First-principles data

DFT-PBEsol run on Cl2 F4 Zr3, ultrathin sheet finished: maximum zone-centre phonon frequency ω_max of the modelled cell = 461.8 cm⁻¹
GFN1-xTB (tight binding) run on S5 Se1 W3, ultrathin sheet finished: maximum zone-centre phonon frequency ω_max of the modelled cell = 440.0 cm⁻¹
DFT-PBE run on Al1 In1 P2 in Cm, No. 8 finished: maximum zone-centre phonon frequency ω_max of the modelled cell = 407.8 cm⁻¹
DFT-PBE run on zinc-blende BeS in F-43m, No. 216 finished: maximum zone-centre phonon frequency ω_max of the modelled cell = 650.1 cm⁻¹
GFN1-xTB (tight binding) run on zinc-blende SiGe in F-43m, No. 216 finished: maximum zone-centre phonon frequency ω_max of the modelled cell = 331.7 cm⁻¹
SevenNet-0 (machine-learned potential) run on Ca2ZrTiO6 in Fm-3m finished: maximum zone-centre phonon frequency ω_max of the modelled cell = 866.8 cm⁻¹
MACE-MPA-0+D3(BJ) (machine-learned potential) run on KNaTaNbO6 in F-43m finished: maximum zone-centre phonon frequency ω_max of the modelled cell = 920.0 cm⁻¹
DFT-PBE run on chalcopyrite-type ZnSiP2 finished: maximum zone-centre phonon frequency ω_max of the modelled cell = 469.9 cm⁻¹
DFT-PBEsol run on chalcopyrite LiGaTe2 in I-42d finished: maximum zone-centre phonon frequency ω_max of the modelled cell = 323.6 cm⁻¹
Tersoff (force field) run on C5 Si3 in P-43m, No. 215 finished: maximum zone-centre phonon frequency ω_max of the modelled cell = 2322 cm⁻¹, alloy formation energy referenced to the Fd-3m phases of carbon and silicon = 89.14 meV per atom
MACE-MPA-0 (machine-learned potential) run on Ag1 In1 Mg1 Sr1 in I4/mmm, No. 139 finished: maximum zone-centre phonon frequency ω_max of the modelled cell = 175.9 cm⁻¹
WC run on Cd4 S3 Se1 in P-43m, No. 215 finished: maximum zone-centre phonon frequency ω_max of the modelled cell = 291.4 cm⁻¹
RPBE run on Cd3 Mg1 O4 in P-43m, No. 215 finished: maximum zone-centre phonon frequency ω_max of the modelled cell = 479.1 cm⁻¹, mixing energy relative to CdO and MgO in the F-43m structure = -12.24 meV per atom
DFT (LDA) run on gray As in R-3m, No. 166 finished: maximum zone-centre phonon frequency ω_max of the modelled cell = 251.1 cm⁻¹
DFT (r2SCAN) run on Ge1 Pt2 Si1 Ti2 in P-4m2, No. 115 finished: maximum zone-centre phonon frequency ω_max of the modelled cell = 359.8 cm⁻¹, mixing energy relative to TiPtGe and TiPtSi in the F-43m structure = -1.286 meV per atom
PBEsol+D3 run on As1 Ga1 In1 P1 in I212121, No. 24 finished: maximum zone-centre phonon frequency ω_max of the modelled cell = 355.6 cm⁻¹, mixing energy relative to InGaAs2 and InGaP2 in the P-4m2 structure = 2.156 meV per atom
PET-OMAD-S (machine-learned potential) run on Te2MoO9 in P-3m1 finished: maximum zone-centre phonon frequency ω_max of the modelled cell = 913.8 cm⁻¹
DFT (LDA) run on Cd1 Mg3 S4 in Pm-3m, No. 221 finished: maximum zone-centre phonon frequency ω_max of the modelled cell = 296.9 cm⁻¹, mixing energy relative to CdS and MgS in the Fm-3m structure = 16.07 meV per atom
DFT-PBEsol run on In2AlPAs2 in Cm finished: maximum zone-centre phonon frequency ω_max of the modelled cell = 407.0 cm⁻¹
PET-OMat-S (machine-learned potential) run on zinc-blende GaSb in F-43m finished: maximum zone-centre phonon frequency ω_max of the modelled cell = 211.8 cm⁻¹
DFT-PBE run on La1 Na1 O12 Pb2 Ti4 in P-42m, No. 111 finished: maximum zone-centre phonon frequency ω_max of the modelled cell = 781.4 cm⁻¹, mh* (harmonic average over directions) = 1.171 m_0
DFT (r2SCAN) run on S2 W1, ultrathin sheet finished: maximum zone-centre phonon frequency ω_max of the modelled cell = 436.3 cm⁻¹
PET-MAD-S 1.6 (machine-learned potential) run on Al2 B1 N3, ultrathin sheet finished: maximum zone-centre phonon frequency ω_max of the modelled cell = 1170 cm⁻¹
MACE-MPA-0 (machine-learned potential) run on LaBi3Al4O12 in Im-3m finished: maximum zone-centre phonon frequency ω_max of the modelled cell = 685.6 cm⁻¹
MACE-MPA-0 (machine-learned potential) run on C2 Ge1 O6 in C222, No. 21 finished: maximum zone-centre phonon frequency ω_max of the modelled cell = 1123 cm⁻¹
SevenNet-l3i5 (machine-learned potential) run on Ca1 Nb2 O8 Sr5 in I4/mmm, No. 139 finished: maximum zone-centre phonon frequency ω_max of the modelled cell = 447.3 cm⁻¹
MACE-MPA-0 (machine-learned potential) run on C1 Ge1 Si2 in P-4m2, No. 115 finished: maximum zone-centre phonon frequency ω_max of the modelled cell = 581.6 cm⁻¹
DFT-PBEsol run on Ge2 O8 Ti1 Zr1 in C222, No. 21 finished: maximum zone-centre phonon frequency ω_max of the modelled cell = 821.8 cm⁻¹
DFT (r2SCAN) run on Mg2 N4 Si1 Sn1 in Pc, No. 7 finished: maximum zone-centre phonon frequency ω_max of the modelled cell = 844.7 cm⁻¹
PET-MAD-S 1.6 (machine-learned potential) run on Al2 Ga1 P1 Sb2 in I-4m2, No. 119 finished: maximum zone-centre phonon frequency ω_max of the modelled cell = 378.7 cm⁻¹
DFT-PBEsol run on Li2TaNbO6 in R3 finished: maximum zone-centre phonon frequency ω_max of the modelled cell = 891.6 cm⁻¹, mixing energy relative to LiNbO3 and LiTaO3 in the R3c structure = 1.800 meV per atom
PET-OMat-S (machine-learned potential) run on ScTiN2 in P4/mmm finished: maximum zone-centre phonon frequency ω_max of the modelled cell = 579.9 cm⁻¹, mixing energy relative to ScN and TiN in the Fm-3m structure = 31.28 meV per atom